Simulation summary

Within r2SCAN, the Al-F pair (Al on Mo's site and F off-centre on a vacant Mo site) in Mo (space group Im-3m) (108-site supercell, 3.77 Å apart, on lattice sites 4.46 Å apart, sharing 2 host neighbours, F beside 5 Mo) is found to have a shortest fluorine-molybdenum distance of 2.20 Å and a F off-site displacement of 1.04 Å.